Simulation summary

CaSnTe2 [P4/mmm, tetragonal]
functional: GGA-PBEsol
remark: doubtful
mixing enthalpy with respect to Fm-3m SnTe and Fm-3m CaTe: 21.41 meV/atom